Simulation summary

[r²SCAN] Ba2CuGeSi2 (space group Fmmm, #69): n(Ge 4p) per atom summed over filled states = 3.5, centroid of the occupied Ge 4p PDOS (EF = 0) = -2.50 eV, n(Si 3p) per atom summed over filled states = 3.4, centroid of the occupied Si 3p PDOS (EF = 0) = -2.56 eV
[r2SCAN+rVV10] Br8Li2Pb3 (space group C2/m, #12): n(Pb 6s) per atom summed over filled states = 2.0, occupied Pb 6s band center relative to the valence band maximum = -6.43 eV, n(Pb 6p) per atom summed over filled states = 1.4, n(Br 4p) per atom summed over filled states = 5.5, occupied Br 4p band center relative to the valence band maximum = -1.70 eV
[r2SCAN+rVV10] Ba2IrSnN (space group P4/mmm): plasma energy = 4.19 eV, root-mean-square Fermi velocity = 5.11 ×10⁵ m/s, product of electrical resistivity ρ and carrier mean free path λ = 16.7 ×10⁻¹⁶ Ω m², minimum plasma frequency = 3.53 eV, plasma frequency along the direction where it is highest = 5.27 eV, product of resistivity and electron mean free path along the most favourable axis = 11.6 ×10⁻¹⁶ Ω m²
[r²SCAN] Cr5Se4Te4 (space group C2/m, #12): magnetic moment = 1.10 Bohr magnetons per atom
[r²SCAN] TiNi2Rh (space group P4/mmm): L* = 86, a* (CIELAB colour) = -1, CIE 1976 b* coordinate = 0.00, C* = 1
[r²SCAN] BiPd6Sc (space group P4/mmm, #123): V/N = 16.4 Å^3/atom
[HSE] Br6MnRb2 (space group Fm-3m, #225): theoretical band-gap energy = 1.11 eV
[r²SCAN] CuSe2 (space group C2/m, #12): imaginary part of the interband dielectric function at 3 eV = 8.5, imaginary part of the interband dielectric function at 5 eV = 6.3